r2SCAN+U shifted to the HSE06 gap predicts that Mn5V4O12 [C2/c] has a long-wavelength refractive index of 2.23, an electronic dielectric constant of 4.97, a real part of the complex refractive index at 589 nm of 2.70, a static electronic birefringence of 0.149, a birefringence at 589 nm of 0.396 and a direct absorption onset at α = 1 μm⁻¹ of 1.96 eV.
r2SCAN+U shifted to the HSE06 gap predicts that Cd6FeO8 [I4/mmm] has a long-wavelength refractive index of 2.35, an electronic dielectric constant of 5.53, a real part of the complex refractive index at 589 nm of 2.46, a static electronic birefringence of 0.105, a birefringence at 589 nm of 0.405 and a direct absorption onset at α = 1 μm⁻¹ of 1.37 eV.
r2SCAN shifted to the HSE06 gap gives CaGeF4 [Amm2] a long-wavelength refractive index of 1.65, an electronic dielectric constant of 2.71, a real part of the complex refractive index at 589 nm of 1.67, a static electronic birefringence of 0.030, a birefringence at 589 nm of 0.029 and an Abbe number (ν_d) of 39.
r2SCAN+rVV10 shifted to the HSE06 gap predicts that Ba3Te2Se [P-3m1] has a long-wavelength refractive index of 2.29, an electronic dielectric constant of 5.24, a real part of the complex refractive index at 589 nm of 2.48, a static electronic birefringence of 0.005, a birefringence at 589 nm of 0.001 and a direct absorption onset at α = 1 μm⁻¹ of 2.72 eV.
r2SCAN+U+rVV10 shifted to the HSE06 gap gives Cs2AgVCl6 [C2/m] a long-wavelength refractive index of 1.81, an electronic dielectric constant of 3.26, a real part of the complex refractive index at 589 nm of 1.86, a static electronic birefringence of 0.053, a birefringence at 589 nm of 0.097 and a direct absorption onset at α = 1 μm⁻¹ of 2.58 eV.
r2SCAN+rVV10 shifted to the HSE06 gap gives InSnF3 [Cmcm] a long-wavelength refractive index of 2.12, an electronic dielectric constant of 4.50, a real part of the complex refractive index at 589 nm of 2.31, a static electronic birefringence of 0.217, a birefringence at 589 nm of 0.426 and a direct absorption onset at α = 1 μm⁻¹ of 2.52 eV.
r2SCAN+rVV10 shifted to the HSE06 gap predicts that Rb3Nb2S11 [P21/c] has a long-wavelength refractive index of 2.32, an electronic dielectric constant of 5.40, a real part of the complex refractive index at 589 nm of 2.55, a static electronic birefringence of 0.131, a birefringence at 589 nm of 0.141 and a direct absorption onset at α = 1 μm⁻¹ of 2.38 eV.
r2SCAN+U+rVV10 shifted to the HSE06 gap gives LiTl3Co2Cl8 [P-3m1] a long-wavelength refractive index of 1.89, an electronic dielectric constant of 3.58, a real part of the complex refractive index at 589 nm of 1.94, a static electronic birefringence of 0.081, a birefringence at 589 nm of 0.090 and an Abbe number (ν_d) of 27.
r2SCAN shifted to the HSE06 gap predicts that Rb4CdPu3O12 [Im-3m] has a long-wavelength refractive index of 2.36, an electronic dielectric constant of 5.57, a real part of the complex refractive index at 589 nm of 3.52, a direct absorption onset at α = 1 μm⁻¹ of 2.05 eV, a theoretical onset–gap separation (E_onset − E_gap) of 0.05 eV and a direct absorption onset at α = 10 μm⁻¹ of 2.08 eV.
r2SCAN+U shifted to the HSE06 gap gives CsMn3O6 [C2] a long-wavelength refractive index of 2.04, an electronic dielectric constant of 4.14, a real part of the complex refractive index at 589 nm of 2.12, a static electronic birefringence of 0.335, a birefringence at 589 nm of 0.399 and a direct absorption onset at α = 1 μm⁻¹ of 2.69 eV.
r2SCAN shifted to the HSE06 gap gives Ca3SiAs4 [Pnma] a long-wavelength refractive index of 3.42, an electronic dielectric constant of 11.7, a real part of the complex refractive index at 589 nm of 4.83, a static electronic birefringence of 0.348, a birefringence at 589 nm of 0.763 and a direct absorption onset at α = 1 μm⁻¹ of 1.87 eV.
r2SCAN shifted to the HSE06 gap + SOC gives Bi2Ge2O7 [C2/m] a long-wavelength refractive index of 2.09, an electronic dielectric constant of 4.39, a real part of the complex refractive index at 589 nm of 2.17, a static electronic birefringence of 0.112, a birefringence at 589 nm of 0.128 and an Abbe number (ν_d) of 18.